DFT results

Compound & Method & Remark & Photoemission threshold [eV] \\
\hline
Si(111) channel with an epitaxial SrF$_2$ dielectric & r²SCAN with dielectric-dependent hybrid r²SCAN band edges & doubtful; this method failed its lab check & 3.11 \\
amorphous HfO2 on Si(001) & r²SCAN with hybrid band edges & a learned potential made the glass; doubtful; this method failed its lab check & 2.23 \\